Relaxed structures from a DFT study of C on O's site next to Y on Hf's site in HfZrO4 (Pc); polar orthorhombic phase, Hf and Zr in alternate (001) planes, at a 3-fold site of O

They can include metastable forms, forms that only their symmetry keeps from distorting, and reference structures, such as a clean host or a free molecule. Many lattices were held, and may come from another functional. Learned potentials proposed many of the starting structures, and made any amorphous part.

A supercell with the defect (1 C, 15 Hf, 63 O, 1 Y and 16 Zr atoms, charge +1), relaxed in r2SCAN:
96
Lattice="10.5309 0 -0.0159 -0.0154 5.0511 10.1562 5.2654 -10.1022 -0.008" pbc="T T T"
Hf 10.686 -3.92 0.008
Hf 8.064 -1.202 -0.011
O 6.621 -5.227 1.214
O 3.983 -4.781 1.237
O 4.104 0.135 1.215
O 11.953 -5.281 1.275
O 9.299 -4.997 1.273
O 1.366 -0.296 1.26
O 6.681 -0.198 1.252
O 9.242 0.108 1.33
O 14.013 -7.301 1.712
O 11.144 -7.944 1.822
O 5.932 -2.907 1.791
O 11.174 -2.949 1.833
O 8.585 -2.252 1.78
O 3.28 -2.1 1.873
O 8.118 -7.248 1.974
Zr 7.71 -3.901 2.531
Zr 12.98 -3.836 2.516
Zr 10.328 -1.228 2.536
Zr 2.575 0.786 2.505
Zr 7.728 1.166 2.518
C 6.782 -7.486 2.607
Zr 10.41 -6.223 2.601
Zr 5.027 -6.096 2.576
Zr 5.164 -1.228 2.55
O 6.48 -5.162 3.849
O 11.744 -5.233 3.813
O 3.837 -4.84 3.833
O 9.121 -4.842 3.82
O 1.232 -0.229 3.841
O 6.512 -0.177 3.806
O 9.116 0.196 3.828
O 3.927 0.141 3.881
O 7.135 -7.792 4.037
O 12.421 -7.877 4.31
O 15.063 -7.252 4.323
O 7.166 -2.819 4.334
O 9.779 -7.237 4.372
O 12.436 -2.875 4.381
O 4.547 -2.2 4.379
O 9.801 -2.182 4.379
Hf 10.655 1.141 5.05
Hf 8.078 -6.151 5.088
Hf 13.342 -6.23 5.079
Hf 5.445 -3.851 5.116
Hf 10.703 -3.86 5.083
Hf 2.818 -1.214 5.124
Hf 8.062 -1.171 5.085
Hf 5.45 1.179 5.078
O 6.696 -5.204 6.333
O 11.948 -5.242 6.324
O 9.313 -4.856 6.327
O 14.593 -4.87 6.329
O 6.69 -0.16 6.32
O 11.942 -0.178 6.323
O 4.038 0.204 6.346
O 9.332 0.198 6.338
O 0.728 2.209 6.769
O 5.951 -2.87 6.91
O 11.199 -2.896 6.91
O 3.307 -2.177 6.896
O 8.579 -2.145 6.904
O 5.952 2.176 6.881
O 3.305 2.885 6.852
O 8.597 2.869 6.858
Zr 10.367 -6.228 7.598
Zr 15.651 -6.244 7.597
Zr 7.732 -3.856 7.645
Zr 12.996 -3.891 7.608
Zr 5.087 -1.162 7.609
Zr 10.36 -1.192 7.626
Zr 2.46 1.188 7.607
Zr 7.736 1.195 7.603
O 6.554 -5.322 8.838
O 14.325 -4.943 8.843
O 11.741 -5.253 8.876
O 9.137 -4.848 8.877
O 6.497 -0.18 8.863
O 11.745 -0.198 8.884
O 9.113 0.199 8.889
O 3.846 0.255 8.874
O 12.444 -2.872 9.447
O 7.203 -2.843 9.445
O 4.51 -2.051 9.384
O 7.141 2.186 9.421
O 9.8 2.823 9.423
O 4.509 2.866 9.422
O 9.784 -2.172 9.503
O 1.878 2.149 9.463
Y 5.342 -3.884 10.137
Hf 10.705 -3.881 10.114
Hf 8.002 -1.142 10.1
Hf 13.335 -1.143 10.109
Hf 5.407 1.17 10.112
Hf 2.785 3.85 10.097

A supercell with the defect (1 C, 15 Hf, 63 O, 1 Y and 16 Zr atoms, charge +1), relaxed in HSE06:
96
Lattice="10.5309 0 -0.0159 -0.0154 5.0511 10.1562 5.2654 -10.1022 -0.008" pbc="T T T"
Hf 10.687 -3.916 0.015
Hf 8.064 -1.208 0
O 6.632 -5.212 1.22
O 3.997 -4.794 1.247
O 4.106 0.134 1.229
O 11.967 -5.265 1.282
O 9.312 -5.014 1.276
O 1.374 -0.287 1.265
O 6.688 -0.186 1.257
O 9.249 0.096 1.337
O 14.023 -7.313 1.706
O 11.156 -7.926 1.81
O 5.947 -2.886 1.778
O 11.19 -2.933 1.82
O 8.6 -2.269 1.766
O 3.295 -2.119 1.852
O 8.099 -7.262 1.964
Zr 7.709 -3.896 2.54
Zr 12.983 -3.834 2.523
Zr 10.329 -1.229 2.544
Zr 2.568 0.793 2.515
Zr 7.728 1.165 2.526
C 6.786 -7.484 2.609
Zr 10.421 -6.219 2.612
Zr 5.028 -6.099 2.586
Zr 5.158 -1.228 2.558
O 11.735 -5.219 3.817
O 6.468 -5.149 3.848
O 3.823 -4.856 3.836
O 9.112 -4.853 3.82
O 1.217 -0.216 3.843
O 6.499 -0.165 3.806
O 9.103 0.185 3.833
O 3.914 0.129 3.887
O 7.14 -7.778 4.021
O 12.417 -7.868 4.295
O 15.06 -7.262 4.316
O 7.16 -2.808 4.317
O 9.779 -7.245 4.355
O 12.428 -2.861 4.363
O 4.538 -2.215 4.359
O 9.794 -2.192 4.364
Hf 8.084 -6.153 5.095
Hf 13.345 -6.237 5.089
Hf 10.707 -3.851 5.092
Hf 5.446 -3.847 5.126
Hf 2.819 -1.22 5.135
Hf 8.063 -1.177 5.094
Hf 10.65 1.142 5.06
Hf 5.45 1.183 5.085
O 6.713 -5.191 6.336
O 11.964 -5.229 6.331
O 9.329 -4.869 6.331
O 14.609 -4.884 6.338
O 11.956 -0.168 6.329
O 6.705 -0.146 6.325
O 9.346 0.185 6.345
O 4.053 0.191 6.356
O 0.741 2.221 6.759
O 3.318 2.87 6.84
O 8.61 2.853 6.849
O 11.215 -2.878 6.897
O 5.968 -2.85 6.893
O 3.324 -2.198 6.881
O 8.595 -2.162 6.891
O 5.965 2.193 6.867
Zr 15.652 -6.252 7.605
Zr 10.364 -6.231 7.606
Zr 12.995 -3.893 7.62
Zr 5.085 -1.165 7.621
Zr 10.358 -1.195 7.637
Zr 2.459 1.191 7.614
Zr 7.732 1.2 7.612
Zr 7.73 -3.853 7.653
O 6.542 -5.311 8.838
O 14.317 -4.953 8.849
O 11.728 -5.241 8.877
O 9.124 -4.857 8.88
O 6.484 -0.169 8.869
O 11.733 -0.189 8.888
O 3.834 0.244 8.881
O 9.099 0.189 8.89
O 12.431 -2.863 9.433
O 7.185 -2.827 9.426
O 4.494 -2.069 9.369
O 1.867 2.161 9.441
O 7.131 2.197 9.405
O 9.792 2.812 9.409
O 4.499 2.859 9.406
O 9.771 -2.184 9.488
Y 5.339 -3.89 10.141
Hf 10.703 -3.878 10.124
Hf 13.337 -1.151 10.119
Hf 7.997 -1.142 10.104
Hf 5.405 1.178 10.123
Hf 2.781 3.846 10.103

A supercell with the defect (1 C, 15 Hf, 63 O, 1 Y and 16 Zr atoms, charge +1), relaxed in PBEsol:
96
Lattice="10.5309 0 -0.0159 -0.0154 5.0511 10.1562 5.2654 -10.1022 -0.008" pbc="T T T"
Hf 10.686 -3.92 0.008
Hf 8.064 -1.204 -0.011
O 6.621 -5.23 1.221
O 3.983 -4.78 1.243
O 4.103 0.136 1.223
O 11.952 -5.277 1.282
O 9.298 -5.001 1.28
O 1.361 -0.297 1.263
O 6.678 -0.197 1.258
O 9.239 0.112 1.332
O 14.003 -7.299 1.715
O 11.145 -7.938 1.817
O 5.938 -2.903 1.785
O 11.18 -2.943 1.83
O 8.591 -2.257 1.775
O 3.284 -2.102 1.869
O 8.107 -7.255 1.97
Zr 7.706 -3.905 2.527
Zr 12.979 -3.837 2.514
Zr 5.16 -1.227 2.547
Zr 10.323 -1.223 2.533
Zr 2.567 0.782 2.508
Zr 7.722 1.167 2.517
C 6.788 -7.469 2.615
Zr 10.413 -6.218 2.604
Zr 5.021 -6.104 2.576
O 11.746 -5.232 3.817
O 3.839 -4.841 3.836
O 9.124 -4.839 3.823
O 1.228 -0.229 3.845
O 6.507 -0.177 3.809
O 9.11 0.196 3.829
O 6.484 -5.168 3.853
O 3.924 0.141 3.885
O 7.142 -7.791 4.024
O 12.421 -7.879 4.305
O 15.065 -7.253 4.319
O 7.166 -2.823 4.323
O 9.782 -7.233 4.368
O 12.438 -2.877 4.375
O 4.547 -2.2 4.37
O 9.802 -2.178 4.373
Hf 13.345 -6.231 5.078
Hf 8.084 -6.147 5.09
Hf 5.446 -3.854 5.112
Hf 10.705 -3.856 5.081
Hf 2.821 -1.216 5.124
Hf 8.061 -1.173 5.082
Hf 10.653 1.138 5.05
Hf 5.451 1.179 5.078
O 6.696 -5.204 6.341
O 11.949 -5.242 6.331
O 9.315 -4.856 6.335
O 14.594 -4.872 6.336
O 6.69 -0.16 6.327
O 11.942 -0.179 6.33
O 9.332 0.195 6.344
O 4.039 0.201 6.354
O 0.733 2.211 6.765
O 3.311 2.88 6.85
O 5.958 -2.866 6.902
O 11.205 -2.891 6.905
O 3.314 -2.184 6.894
O 8.584 -2.15 6.898
O 5.957 2.179 6.879
O 8.602 2.864 6.855
Zr 10.365 -6.228 7.598
Zr 15.649 -6.244 7.595
Zr 7.731 -3.857 7.643
Zr 12.994 -3.893 7.607
Zr 5.086 -1.165 7.61
Zr 10.358 -1.191 7.625
Zr 2.459 1.187 7.607
Zr 7.734 1.194 7.602
O 6.549 -5.32 8.841
O 14.325 -4.944 8.844
O 11.74 -5.254 8.879
O 9.135 -4.85 8.88
O 6.495 -0.183 8.866
O 11.743 -0.198 8.887
O 9.11 0.199 8.891
O 3.844 0.25 8.878
O 12.443 -2.873 9.439
O 7.199 -2.847 9.436
O 4.511 -2.057 9.385
O 7.141 2.182 9.414
O 9.801 2.826 9.417
O 4.51 2.866 9.416
O 9.781 -2.172 9.491
O 1.878 2.148 9.455
Y 5.343 -3.895 10.13
Hf 10.705 -3.88 10.112
Hf 7.999 -1.144 10.097
Hf 13.336 -1.144 10.109
Hf 5.407 1.167 10.112
Hf 2.786 3.85 10.096

A supercell with the defect (1 C, 15 Hf, 63 O, 1 Y and 16 Zr atoms, charge +1), relaxed in RPBE:
96
Lattice="10.5309 0 -0.0159 -0.0154 5.0511 10.1562 5.2654 -10.1022 -0.008" pbc="T T T"
Hf 10.686 -3.923 0.001
O 6.61 -5.243 1.211
O 3.969 -4.767 1.232
O 6.67 -0.21 1.249
O 4.098 0.142 1.206
O 11.941 -5.297 1.272
O 9.284 -4.987 1.273
O 1.346 -0.304 1.253
O 9.238 0.125 1.322
O 14.006 -7.296 1.729
O 11.133 -7.956 1.836
O 5.92 -2.92 1.811
O 8.575 -2.238 1.799
O 11.162 -2.961 1.854
O 3.267 -2.085 1.897
O 8.121 -7.251 1.978
Zr 7.708 -3.905 2.519
Zr 12.977 -3.84 2.506
Zr 5.161 -1.223 2.539
Zr 10.323 -1.223 2.527
Zr 2.568 0.779 2.492
Zr 7.722 1.165 2.506
C 6.777 -7.489 2.602
Zr 10.405 -6.224 2.589
Zr 5.026 -6.1 2.561
O 11.754 -5.251 3.802
O 6.49 -5.177 3.841
O 3.85 -4.826 3.822
O 9.131 -4.829 3.811
O 1.238 -0.246 3.834
O 6.519 -0.193 3.798
O 9.121 0.208 3.816
O 3.932 0.159 3.87
O 7.136 -7.811 4.036
O 12.435 -7.897 4.32
O 15.076 -7.236 4.33
O 7.186 -2.844 4.35
O 9.787 -7.221 4.38
O 12.457 -2.901 4.399
O 4.566 -2.176 4.396
O 9.82 -2.16 4.396
Hf 10.654 1.141 5.04
Hf 13.343 -6.229 5.068
Hf 8.075 -6.148 5.078
Hf 5.444 -3.854 5.105
Hf 10.701 -3.862 5.073
Hf 2.817 -1.214 5.116
Hf 8.06 -1.171 5.077
Hf 5.449 1.179 5.07
O 11.929 -5.257 6.32
O 6.676 -5.219 6.334
O 14.574 -4.856 6.325
O 9.293 -4.842 6.324
O 6.672 -0.174 6.319
O 11.925 -0.189 6.319
O 4.02 0.216 6.341
O 9.315 0.211 6.335
O 0.718 2.201 6.783
O 5.935 -2.884 6.932
O 11.186 -2.909 6.93
O 3.292 -2.163 6.923
O 8.563 -2.132 6.927
O 5.94 2.165 6.899
O 3.294 2.891 6.863
O 8.586 2.881 6.875
Zr 10.359 -6.225 7.586
Zr 15.646 -6.237 7.589
Zr 7.725 -3.859 7.638
Zr 12.992 -3.898 7.596
Zr 5.083 -1.159 7.6
Zr 10.356 -1.187 7.615
Zr 2.453 1.184 7.598
Zr 7.733 1.192 7.593
O 6.555 -5.33 8.835
O 14.338 -4.925 8.836
O 11.752 -5.271 8.865
O 9.145 -4.837 8.865
O 6.507 -0.194 8.851
O 11.753 -0.211 8.874
O 9.122 0.213 8.88
O 3.854 0.265 8.862
O 4.548 -2.026 9.415
O 7.162 2.164 9.436
O 9.819 2.842 9.436
O 4.527 2.883 9.433
O 7.225 -2.876 9.466
O 12.47 -2.895 9.461
O 9.806 -2.152 9.513
O 1.894 2.129 9.477
Y 5.347 -3.881 10.133
Hf 10.708 -3.881 10.101
Hf 8.003 -1.148 10.089
Hf 13.338 -1.144 10.1
Hf 5.409 1.167 10.103
Hf 2.785 3.85 10.09
Hf 8.054 3.852 10.135
